formula	system	method	remark	FS energy referenced to the separated reactants, neutral dangling bond and gas-phase H2 [eV]	ΔE of reaction, isolated reactants to isolated products [eV]
an N dangling bond (backed by three Al) near the interface of Al2O3 on Al0.25Ga0.75N(0001)	1.1 Å into the Al0.25Ga0.75N from interface 2, the N face, (000-1), of Al0.25Ga0.75N against Al2O3, total charge 0, reaction: N• + H2 → N-H + H	r2SCAN+rVV10	one path at one site in one model; the H2 is bound to the site; the released atom ends up bonded, not free; not checked against measurements	-0.28	-0.16